Computed values

At the PBEsol (partly with r²SCAN force constants) + T-matrix and Boltzmann transport level, B substituting for Hf (B_Hf) in monoclinic hafnium dioxide (q = +3, B relaxed off-site to a vacancy–interstitial-like geometry, no electron–phonon scattering, defect density 1e20 cm⁻³, T = 300 K, relaxation time approximation) (remark: the same calculation in r2SCAN missed its lab check on dopants that give free carriers; the defect's scattering is probably a little low; the host's anharmonic force constants fit less well than usual) shows a frequency at which the cumulative κ_L reaches 50% of its total of 2.0 THz and a phonon mean free path ℓ at which the normalised accumulated κ is 50% of 34 nm.